We ran harmonic transition-state theory on optB88-vdW//rev-vdW-DF2 on the reaction Co(iPr-amd)* → Co(CH3CH(CH2)NC(CH3)NCH(CH3)CH3)* + H* on Co(0001) (iPr-amd: N,N'-diisopropylacetamidinate) (remark: the same calculation in rev-vdW-DF2 missed its lab check on barriers) and found that its 200 °C forward rate constant, log10(k/s⁻¹) is 4.1, its 300 °C forward rate constant, log10(k/s⁻¹) is 5.7, its 400 °C forward rate constant, log10(k/s⁻¹) is 6.8 and its log10 of the reverse rate constant in s⁻¹ at 300 °C, per site at unit coverages is 5.5.

When the elementary step COOH* + * → CO₂* + H* on Rh(111) is calculated with harmonic transition-state theory on r2SCAN+rVV10//rev-vdW-DF2 (remark: the same calculation in rev-vdW-DF2 missed its lab check on barriers; the slab's lower magnetic state isn't used), the 200 °C forward rate constant, log10(k/s⁻¹) is 4.0, the 300 °C forward rate constant, log10(k/s⁻¹) is 5.6, the 400 °C forward rate constant, log10(k/s⁻¹) is 6.7 and the log10 of the reverse rate constant in s⁻¹ at 300 °C, per site at unit coverages is 4.1.

When dissociation of adsorbed CF into C* and F* on Cu(111) is calculated with harmonic transition-state theory on rev-vdW-DF2 (remark: this method missed its lab check on barriers), the 200 °C forward rate constant, log10(k/s⁻¹) is -4.8, the 300 °C forward rate constant, log10(k/s⁻¹) is -1.6, the 400 °C forward rate constant, log10(k/s⁻¹) is 0.6 and the log10 of the reverse rate constant in s⁻¹ at 300 °C, per site at unit coverages is 3.9.

We ran harmonic transition-state theory on optB88-vdW//rev-vdW-DF2 on the CHCHCHCHC* + O* → CHCCHCHC* + OH* step on the (101̄1) surface of Ru (remark: the same calculation in rev-vdW-DF2 missed its lab check on barriers) and found that its log10(kf/s⁻¹) at 200 °C, per site at unit coverages is -3.6, its log10(kf/s⁻¹) at 300 °C, per site at unit coverages is -0.6, its log10(kf/s⁻¹) at 400 °C, per site at unit coverages is 1.5 and its log10 of the reverse rate constant in s⁻¹ at 300 °C, per site at unit coverages is 3.1.

We ran harmonic transition-state theory on r2SCAN+rVV10//rev-vdW-DF2 on the reaction TiCl₄* + H* → TiCl₃* + HCl* on Al-terminated γ-TiAl(110) (remark: the same calculation in rev-vdW-DF2 missed its lab check on barriers; the energy of spin polarization is rev-vdW-DF2's; the slab's lower magnetic state isn't used) and found that its log10(kf/s⁻¹) at 200 °C, per site at unit coverages is -11.2, its log10(kf/s⁻¹) at 300 °C, per site at unit coverages is -6.7, its log10(kf/s⁻¹) at 400 °C, per site at unit coverages is -3.5 and its log10 of the reverse rate constant in s⁻¹ at 300 °C, per site at unit coverages is 11.1.

We ran harmonic transition-state theory on rev-vdW-DF2 on Cl loss from adsorbed MoO₂(NH)Cl to give MoO₂(NH)* and Cl* on β-Mo₂N(001) with Mo/N termination (remark: this method missed its lab check on barriers; the program warned about an electronic state) and found that its 200 °C forward rate constant, log10(k/s⁻¹) is 10.7, its 300 °C forward rate constant, log10(k/s⁻¹) is 11.1, its 400 °C forward rate constant, log10(k/s⁻¹) is 11.4 and its log10 of the reverse rate constant in s⁻¹ at 300 °C, per site at unit coverages is 11.4.

We ran harmonic transition-state theory on RPBE//rev-vdW-DF2 on the reaction TaCp(CO)* → Ta(Cp)* + CO* on Si-terminated TaSi2(10-12) (remark: the surface itself rearranges) and found that its 200 °C forward rate constant, log10(k/s⁻¹) is 13.0, its 300 °C forward rate constant, log10(k/s⁻¹) is 13.1 and its 400 °C forward rate constant, log10(k/s⁻¹) is 13.1.

When SiH₂(ads) → SiH(ads) + H(ads) on tetragonal MoSi₂(110) (Mo/Si termination) is calculated with harmonic transition-state theory on r2SCAN+rVV10//rev-vdW-DF2 (remark: the same calculation in rev-vdW-DF2 missed its lab check on barriers; only an estimate, as no saddle converged), the 200 °C forward rate constant, log10(k/s⁻¹) is 12.1, the 300 °C forward rate constant, log10(k/s⁻¹) is 12.3, the 400 °C forward rate constant, log10(k/s⁻¹) is 12.4 and the log10 of the reverse rate constant in s⁻¹ at 300 °C, per site at unit coverages is 12.3.

We ran harmonic transition-state theory on optB88-vdW//rev-vdW-DF2 on cyclo[C(CC)CCCHCHCH]_ad → CCHCHCHC(C)CC_ad on the (321) surface of Mo (remark: the same calculation in rev-vdW-DF2 missed its lab check on barriers) and found that its 200 °C forward rate constant, log10(k/s⁻¹) is 4.0, its 300 °C forward rate constant, log10(k/s⁻¹) is 5.7, its 400 °C forward rate constant, log10(k/s⁻¹) is 6.9 and its log10 kr (s⁻¹) for the reverse reaction at 300 °C is 6.7.

When the reaction Rh(Me-amd)(CO)2* → Rh(CO)2* + Me-amd* on Si-terminated MnP-type RhSi(011) (axes b < a < c) (Me-amd: N,N'-dimethylacetamidinate) is calculated with harmonic transition-state theory on rev-vdW-DF2 (remark: this method missed its lab check on barriers; no saddle, as the path falls straight to the products), the 200 °C forward rate constant, log10(k/s⁻¹) is 12.6, the 300 °C forward rate constant, log10(k/s⁻¹) is 12.6, the 400 °C forward rate constant, log10(k/s⁻¹) is 12.6 and the common logarithm of the reaction probability per molecule striking the surface from the gas at 300 °C is 0.0.

When the elementary step Co(CO)₂(NO)* → Co(CO)(NO)* + CO* on CoSi(100) with mixed Co/Si termination is calculated with harmonic transition-state theory on RPBE//rev-vdW-DF2, the 200 °C forward rate constant, log10(k/s⁻¹) is 12.1, the 300 °C forward rate constant, log10(k/s⁻¹) is 12.2, the 400 °C forward rate constant, log10(k/s⁻¹) is 12.3 and the log10 of the reverse rate constant in s⁻¹ at 300 °C, per site at unit coverages is 7.2.

When the reaction SiH2F* → SiHF* + H* on Si-terminated tetragonal WSi2(112) is calculated with harmonic transition-state theory on r2SCAN+rVV10//rev-vdW-DF2 (remark: the same calculation in rev-vdW-DF2 missed its lab check on barriers), the 200 °C forward rate constant, log10(k/s⁻¹) is 6.2, the 300 °C forward rate constant, log10(k/s⁻¹) is 7.2 and the 400 °C forward rate constant, log10(k/s⁻¹) is 7.9.

When OH_ads → H_ads + O_ads on the (111) surface of iridium is calculated with harmonic transition-state theory on RPBE//rev-vdW-DF2, the 200 °C forward rate constant, log10(k/s⁻¹) is 4.2, the 300 °C forward rate constant, log10(k/s⁻¹) is 5.8, the 400 °C forward rate constant, log10(k/s⁻¹) is 6.8 and the log10 of the reverse rate constant in s⁻¹ at 300 °C, per site at unit coverages is 3.2.

We ran harmonic transition-state theory on optB88-vdW//rev-vdW-DF2 on CH₃NH₂* → CH₃* + NH₂* on the N-terminated ε-TaN(101̄1) surface (remark: the same calculation in rev-vdW-DF2 missed its lab check on barriers) and found that its 200 °C forward rate constant, log10(k/s⁻¹) is -3.4, its 300 °C forward rate constant, log10(k/s⁻¹) is -0.6, its 400 °C forward rate constant, log10(k/s⁻¹) is 1.4, its log10 of the reverse rate constant in s⁻¹ at 300 °C, per site at unit coverages is -14.7 and its common logarithm of the reaction probability per molecule striking the surface from the gas at 300 °C is -0.9.

When decomposition of adsorbed W(CH₃)₃(CH) to adsorbed W(CH₃)₂(CH) and adsorbed CH₃ on the W(110) surface is calculated with harmonic transition-state theory on rev-vdW-DF2 (remark: this method missed its lab check on barriers), the 200 °C forward rate constant, log10(k/s⁻¹) is 11.2, the 300 °C forward rate constant, log10(k/s⁻¹) is 11.5, the 400 °C forward rate constant, log10(k/s⁻¹) is 11.8 and the log10 of the reverse rate constant in s⁻¹ at 300 °C, per site at unit coverages is 4.2.

We ran harmonic transition-state theory on rev-vdW-DF2 on splitting of chemisorbed MoO(OH)Cl₂ into adsorbed MoO₂Cl₂ and a hydrogen adatom on Si-terminated Mo₃Si(110) (remark: this method missed its lab check on barriers) and found that its 200 °C forward rate constant, log10(k/s⁻¹) is 2.6, its 300 °C forward rate constant, log10(k/s⁻¹) is 4.5, its 400 °C forward rate constant, log10(k/s⁻¹) is 5.8 and its log10 of the reverse rate constant in s⁻¹ at 300 °C, per site at unit coverages is 4.3.

When CH₃CHCHC_ads → CH₂CHCHC_ads + H_ads on silicon-terminated TiSi₂(111) with the C54 structure is calculated with harmonic transition-state theory on rev-vdW-DF2 (remark: this method missed its lab check on barriers; the surface itself rearranges), the 200 °C forward rate constant, log10(k/s⁻¹) is 1.1, the 300 °C forward rate constant, log10(k/s⁻¹) is 3.2, the 400 °C forward rate constant, log10(k/s⁻¹) is 4.6 and the log10 of the reverse rate constant in s⁻¹ at 300 °C, per site at unit coverages is 4.1.

We ran harmonic transition-state theory on rev-vdW-DF2 on the elementary step CH₃NCH* → CH₃N* + CH* on CoAl(110) with mixed Al/Co termination (remark: this method missed its lab check on barriers) and found that its 200 °C forward rate constant, log10(k/s⁻¹) is 2.2, its 300 °C forward rate constant, log10(k/s⁻¹) is 4.2, its 400 °C forward rate constant, log10(k/s⁻¹) is 5.5 and its log10 of the reverse rate constant in s⁻¹ at 300 °C, per site at unit coverages is 1.8.

When splitting of chemisorbed Al(C₂H₅)I₂ into adsorbed Al(C₂H₅)I and an iodine adatom on Al-terminated Al₃Ti(110) is calculated with harmonic transition-state theory on r2SCAN+rVV10//rev-vdW-DF2 (remark: the same calculation in rev-vdW-DF2 missed its lab check on barriers), the 200 °C forward rate constant, log10(k/s⁻¹) is 12.0, the 300 °C forward rate constant, log10(k/s⁻¹) is 12.0, the 400 °C forward rate constant, log10(k/s⁻¹) is 12.1, the log10 of the reverse rate constant in s⁻¹ at 300 °C, per site at unit coverages is 11.8 and the common logarithm of the reaction probability per molecule striking the surface from the gas at 300 °C is 0.0.

We ran harmonic transition-state theory on optB88-vdW//rev-vdW-DF2 on the splitting of CH₃NH₂* into CH₃* and NH₂* on the (010) face of NiSi terminated by nickel and silicon (b the shortest axis, c the longest) (remark: the same calculation in rev-vdW-DF2 missed its lab check on barriers) and found that its 200 °C forward rate constant, log10(k/s⁻¹) is -5.4, its 300 °C forward rate constant, log10(k/s⁻¹) is -2.0, its 400 °C forward rate constant, log10(k/s⁻¹) is 0.4, its log10 of the reverse rate constant in s⁻¹ at 300 °C, per site at unit coverages is -10.1 and its common logarithm of the reaction probability per molecule striking the surface from the gas at 300 °C is -7.2.

When the reaction Al(acac)I* → AlI* + acac* on Al-terminated θ-CuAl2(001) (acac: acetylacetonate) is calculated with harmonic transition-state theory on rev-vdW-DF2 (remark: this method missed its lab check on barriers; the surface itself rearranges), the 200 °C forward rate constant, log10(k/s⁻¹) is 1.9, the 300 °C forward rate constant, log10(k/s⁻¹) is 3.9, the 400 °C forward rate constant, log10(k/s⁻¹) is 5.2 and the log10 of the reverse rate constant in s⁻¹ at 300 °C, per site at unit coverages is 6.7.

When splitting of chemisorbed Al(CH₃)F₂ into adsorbed Al(CH₃)F and a fluorine adatom on Al-terminated RuAl(100) is calculated with harmonic transition-state theory on rev-vdW-DF2 (remark: this method missed its lab check on barriers), the 200 °C forward rate constant, log10(k/s⁻¹) is 2.4, the 300 °C forward rate constant, log10(k/s⁻¹) is 4.3, the 400 °C forward rate constant, log10(k/s⁻¹) is 5.7, the log10 of the reverse rate constant in s⁻¹ at 300 °C, per site at unit coverages is 10.5 and the common logarithm of the reaction probability per molecule striking the surface from the gas at 300 °C is 0.0.

We ran harmonic transition-state theory on r2SCAN+rVV10//rev-vdW-DF2 on splitting of chemisorbed CH₂CHCH into adsorbed CHCHCH and a hydrogen adatom on Si-terminated CoSi₂(111) (remark: the same calculation in rev-vdW-DF2 missed its lab check on barriers) and found that its 200 °C forward rate constant, log10(k/s⁻¹) is 9.0, its 300 °C forward rate constant, log10(k/s⁻¹) is 9.8, its 400 °C forward rate constant, log10(k/s⁻¹) is 10.3 and its log10 of the reverse rate constant in s⁻¹ at 300 °C, per site at unit coverages is 8.8.

When cyclo[CH(SiCl₃)CHCHCHCH](ads) → cyclo[CH(SiCl₂)CHCHCHCH](ads) + Cl(ads) over Si-terminated NbSi₂ (101̄2) is calculated with harmonic transition-state theory on optB88-vdW//rev-vdW-DF2 (remark: the same calculation in rev-vdW-DF2 missed its lab check on barriers; the surface itself rearranges), the 200 °C forward rate constant, log10(k/s⁻¹) is -0.5, the 300 °C forward rate constant, log10(k/s⁻¹) is 1.9, the 400 °C forward rate constant, log10(k/s⁻¹) is 3.6, the log10 of the reverse rate constant in s⁻¹ at 300 °C, per site at unit coverages is -4.9 and the common logarithm of the reaction probability per molecule striking the surface from the gas at 300 °C is -5.6.

We ran harmonic transition-state theory on optB88-vdW//rev-vdW-DF2 on the reaction Ti(CH3CH(CH3)O)(NH3)* → Ti(CH3CH(CH3)O)(NH2)* + H* on N/Ti-terminated TiN(100) (remark: the same calculation in rev-vdW-DF2 missed its lab check on barriers; the barrier may be too low, as DFT didn't follow the whole path) and found that its 200 °C forward rate constant, log10(k/s⁻¹) is 9.9, its 300 °C forward rate constant, log10(k/s⁻¹) is 10.3, its 400 °C forward rate constant, log10(k/s⁻¹) is 10.7 and its log10 of the reverse rate constant in s⁻¹ at 300 °C, per site at unit coverages is 1.6.

We ran harmonic transition-state theory on rev-vdW-DF2 on the reaction CH2CH2I* → CH2CHI* + H* on Ni(111) (remark: this method missed its lab check on barriers; the path may rise further; only an estimate, as no saddle converged; a reactant or product has no intact minimum; further bonds break past the saddle) and found that its 200 °C forward rate constant, log10(k/s⁻¹) is 11.8, its 300 °C forward rate constant, log10(k/s⁻¹) is 11.9 and its 400 °C forward rate constant, log10(k/s⁻¹) is 12.0.

We ran harmonic transition-state theory on rev-vdW-DF2 on the reaction H2O* + O* → 2 OH* on Si-terminated IrSi(011) (axes b < a < c) (remark: this method missed its lab check on barriers) and found that its log10(kf/s⁻¹) at 200 °C, per site at unit coverages is 13.0, its log10(kf/s⁻¹) at 300 °C, per site at unit coverages is 13.1, its log10(kf/s⁻¹) at 400 °C, per site at unit coverages is 13.1 and its log10 of the reverse rate constant in s⁻¹ at 300 °C, per site at unit coverages is -4.3.

We ran harmonic transition-state theory on RPBE//rev-vdW-DF2 on the reaction SiN(CH3)2* + H* → HN(CH3)2* + Si* on Ru/Si-terminated CsCl-type RuSi(110) (remark: the saddle is only one stage's, and another may be higher; DFT didn't follow the whole path) and found that its log10(kf/s⁻¹) at 200 °C, per site at unit coverages is -6.6, its log10(kf/s⁻¹) at 300 °C, per site at unit coverages is -3.3, its log10(kf/s⁻¹) at 400 °C, per site at unit coverages is -1.0 and its log10 of the reverse rate constant in s⁻¹ at 300 °C, per site at unit coverages is 6.2.

We ran harmonic transition-state theory on rev-vdW-DF2 on the reaction SiClN(C(CH3)(NCH3))(CH3)* → Me-amd* + SiCl* on Sc/Si-terminated ScSi(010) (axes c < a < b) (Me-amd: N,N'-dimethylacetamidinate) (remark: this method missed its lab check on barriers; the program warned about an electronic state; the barrier may be far too high, as the path may not begin at the reactant's lowest pose; no saddle was found on the path; further bonds break past the saddle) and found that its 200 °C forward rate constant, log10(k/s⁻¹) is 5.8, its 300 °C forward rate constant, log10(k/s⁻¹) is 7.2 and its 400 °C forward rate constant, log10(k/s⁻¹) is 8.2.

When the loss of one Cl atom from adsorbed AlCl₃ to the Al/Ni-terminated NiAl(110) surface, leaving AlCl₂* and Cl* is calculated with harmonic transition-state theory on r2SCAN+rVV10//rev-vdW-DF2 (remark: the same calculation in rev-vdW-DF2 missed its lab check on barriers), the 200 °C forward rate constant, log10(k/s⁻¹) is 9.5, the 300 °C forward rate constant, log10(k/s⁻¹) is 10.1, the 400 °C forward rate constant, log10(k/s⁻¹) is 10.5, the log10 of the reverse rate constant in s⁻¹ at 300 °C, per site at unit coverages is 10.9 and the common logarithm of the reaction probability per molecule striking the surface from the gas at 300 °C is 0.0.

We ran harmonic transition-state theory on rev-vdW-DF2 on the reaction CH₂C(CH₂)NC(CH₂)N* → CH₂C(CH₂)N* + CH₂CN* on Ni-terminated δ-Ni₂Si(100) (axes b < a < c) (remark: this method missed its lab check on barriers) and found that its 200 °C forward rate constant, log10(k/s⁻¹) is 3.2, its 300 °C forward rate constant, log10(k/s⁻¹) is 5.1, its 400 °C forward rate constant, log10(k/s⁻¹) is 6.4 and its log10 of the reverse rate constant in s⁻¹ at 300 °C, per site at unit coverages is -1.1.

We ran harmonic transition-state theory on rev-vdW-DF2 on the loss of one Cl atom from adsorbed Al(C₂H₅)Cl to the Al/Rh-terminated RhAl(110) surface, leaving Al(C₂H₅)* and Cl* (remark: this method missed its lab check on barriers) and found that its 200 °C forward rate constant, log10(k/s⁻¹) is 11.9, its 300 °C forward rate constant, log10(k/s⁻¹) is 12.0, its 400 °C forward rate constant, log10(k/s⁻¹) is 12.2 and its log10 of the reverse rate constant in s⁻¹ at 300 °C, per site at unit coverages is 11.9.